Formula & Case & Method & Remark & Result \\
\hline
regular Si-N bond near the interface of Si3N4 on the polar faces of GaN & 1.1 Å into the amorphous Si3N4 from interface 2, the N face, (000-1), of GaN against Si3N4, total charge 0, reaction: Si-N + H2 → Si-H + H-N & r²SCAN+rVV10 + transition-state theory with a kT/h prefactor & one path at one site in one model; the bonds that change differ from those named; not checked against measurements & log10 of the zero-point-energy-corrected forward reaction frequency in Hz (s⁻¹) at 125 °C -18.4; log10 of the zero-point-energy-corrected forward reaction frequency in Hz (s⁻¹) at 400 °C -5.4; log10 kr (s⁻¹, ZPE-corrected, T = 125 °C) -14.0; log10 kr (s⁻¹, ZPE-corrected, T = 400 °C) -2.8 \\
AlN & tin replacing aluminum, net spin 0 μB at charge +1 and 1 μB at charge 0 & r²SCAN & one charge is never the lowest (negative U); from an extrapolated curve; such values missed their lab check & structural relaxation energy of the q = 0 state from the atomic positions of the q = +1 state 0.88 eV; electron–phonon coupling strength (Huang–Rhys factor) in charge state 0, from the geometry of charge state +1 20 \\
electron-induced dipolar dissociation of gaseous LaCl3(AsH3) into Cl⁻ and LaCl2(AsH3)⁺ & - & PBE0-D3(BJ)//ωB97X-D3(BJ) & not checked against measurements & minimum energy thermochemically required for the reaction at 0 K 7.22 eV \\
sinoite (Si2N2O) & interstitial hydrogen, charge 0, spin 1/2, about Cs symmetry, nucleus: H with 2 O at 2.34 to 2.44 Å and 2 N at 2.55 Å, part of the defect and with the most spin & r²SCAN on HSE06 geometries & this charge is never the stable one & isotropic hyperfine constant a of the ¹H nucleus 1412 MHz; ¹H dipolar hyperfine coupling T (A∥ = a_iso + 2T) -1.06 MHz; local spin population from Voronoi analysis 0.837 electrons \\
a free-standing (-101) film of 8 cation layers cut from monoclinic (P21/c) ZrO2 & with 3 HCl taken up on each face per 35 Å² cell & LDA on r²SCAN+rVV10 geometries & not checked against measurements; sensitive to the arrangement of H & magnitude of the vacuum-level offset between the two faces 0.01 eV \\
a free-standing (001) film of 6 cation layers cut from polar orthorhombic (Pca21) HfO2 & polar axis c, with 1 HCl taken up on each face per 26 Å² cell, faces named by its polarization as cut & r²SCAN+rVV10 & not checked against measurements & energy of the parent bulk crystal relative to the bulk monoclinic (P21/c) phase 44.8 meV per cation \\
wurtzite-type AlN with boron substituted on 4.17% and lanthanum on 4.17% of the cation sites & stress-free, one quasi-random Al44B2La2N48 cell & r²SCAN & the same calculation in r2SCAN+rVV10 missed its lab check & electronic dielectric constant in the basal plane 4.48; high-frequency relative permittivity ε∞ along c 4.62 \\
aqueous ligand substitution [VO(O2)2(H2O)]⁻ + H2O2 → [VO(H2O2)(O2)2]⁻ + H2O & ligand, in any protonation state: peroxide & PBE0-D3(BJ)/SMD//B3LYP-D4 with no outer waters & not checked against measurements, and ωB97M-V/SMD's mean absolute error on binding constants is 8.1 log units & log K value for the reaction at 25 °C -4.0 \\
Co on the Ru site at the Σ3 (112)[1-10] symmetric tilt grain boundary of CsCl-type RuAl & 1.15 solute atoms per nm² & LDA & the functionals differ on the solute's moment & magnetic moment at the Co solute site 0.57 Bohr magnetons \\
gas-phase dissociation Sn(OH)(acac)⁺ → Sn(OH) + acac⁺ (rearranged) & acac: acetylacetonato & ωB97M-V//ωB97X-D3(BJ) & not checked against measurements & dissociation energy D_0 4.09 eV \\
N on Se's site in free-standing monolayer WSe2 (2H) under 2% biaxial compression & - & HSE06 & such values missed their lab check & (-1/0) CTL above the VBM 0.76 eV; (-1/0) CTL below the CBM 1.39 eV; (0/-1) charge transition level relative to the vacuum level -4.64 eV \\
amorphous InGaZnO_x (In/Ga/Zn molar ratio 3/1/2) & O atom (bonded to 3 In at 2.05 to 2.19 Å), defect-free, quenched sample 1 & HSE06 on r²SCAN geometries & such values missed their lab check; a learned potential made the glass & ¹⁷O NMR quadrupolar coupling parameter C_Q 6.44 MHz \\
amorphous In-Zn oxide (In:Zn = 1:3) & O atom (bonded to 2 In and 2 Zn; 3.81 Å from the defect) at an O vacancy (charge 0; the missing O was bonded to 2 In and 2 Zn; nearest metals Zn at 1.6 Å, In at 2.0 Å, Zn at 2.2 Å, In at 2.6 Å and Zn at 2.7 Å) & HSE06 on r²SCAN geometries & such values missed their lab check; a learned potential made the glass; it may ionize in a larger cell & ¹⁷O NMR quadrupolar coupling parameter C_Q 2.20 MHz \\
CCHCHCHC/Mo3Si(110) (Si-terminated) & - & optB88-vdW//rev-vdW-DF2 & the same calculation in rev-vdW-DF2 missed its lab check & formation energy relative to CH4(g) and H2(g) 6.01 eV \\
amorphous InGaZnO_x (In/Ga/Zn molar ratio 4/2/3) & O atom (bonded to 3 In and 1 Ga; 3.91 Å from the defect) at interstitial H (charge -1; as H on metal; nearest metals Zn at 1.7 Å, Zn at 1.8 Å, In at 2.4 Å, In at 3.2 Å and Ga at 3.2 Å) & HSE06 on r²SCAN geometries & such values missed their lab check; a learned potential made the glass; usually not the lowest form at this charge; includes a lasting rearrangement of the glass; the sign means little, as η is near 1 & ¹⁷O NMR quadrupolar coupling parameter C_Q 1.66 MHz \\
dissociative electron ionisation of an isolated VOBr3 molecule into VOBr2⁺, atomic bromine and 2 outgoing electrons & - & ωB97M-V//ωB97X-D3(BJ) & not checked against measurements & minimum energy thermochemically required for the reaction at 0 K 12.16 eV \\